According to r2SCAN on r2SCAN+rVV10 geometries, a surface Al atom (bonded to 3 N, and to Cl of the adsorbate; level with the adsorbate-free surface's top heavy atom; Al-N 1.79 to 1.90 Å, Al-adsorbate Cl 2.26 Å; one of 2 alike) beside the adsorbed product of the step TiCl4 → TiCl3* + Cl* on bare AlN(10-10) (coverage 1.08 per nm²) (remark: the product may have lower forms) has a Q$_{Bader}$ of Al (ground state) of 2.39 e, a Q$_{Bader}$ of Al (final state, incl. core-hole charge) of 2.63 e and a difference between the highest and lowest initial-state Al 2p3/2 shifts of like atoms of 0.38 eV.

According to r2SCAN on r2SCAN+rVV10 geometries, a surface Al atom (bonded to 5 O; 2.5 Å below the adsorbate-free surface's top heavy atom) beside reacted InMe3 (split into C2H6In (on O) and CH3 (on Al)) on bare a-Al$_2$O$_3$ surface (coverage 0.90 per nm²) (remark: one small patch, and a learned potential made the glass; other products may be lower) has a Q$_{Bader}$ of Al (ground state) of 2.50 e and a Q$_{Bader}$ of Al (final state, incl. core-hole charge) of 2.94 e.

At the r2SCAN on r2SCAN+rVV10 geometries level, a surface Al atom (bonded to 9 Al, and to Ru of the adsorbate; 0.1 Å above the adsorbate-free surface's top heavy atom) beside the adsorbed product of the step RuCp2 → Ru(C5H5)* + C5H5* on bare (111)-oriented aluminum surface (coverage 0.91 per nm²) (remark: the product may have lower forms) shows a Q$_{Bader}$ of Al (ground state) of 0.69 e and a Q$_{Bader}$ of Al (final state, incl. core-hole charge) of -0.80 e.

According to r2SCAN on r2SCAN+rVV10 geometries, an Al atom (bonded to 2 C and Cl, and to N of the surface) of intact adsorbed AlMe2Cl on a-Si$_3$N$_4$ whose surface holds 4.3 F and 4.3 NH per nm² (coverage 0.86 per nm²) (remark: one small patch, and a learned potential made the glass; the surface is metastable, as it has a lower form) has a Q$_{Bader}$ of Al (ground state) of 2.32 e, a Q$_{Bader}$ of Al (final state, incl. core-hole charge) of 2.43 e and a number of electrons gained by the adsorbate on core-hole formation from Bader analysis, which overestimates the charge transfer of 0.18.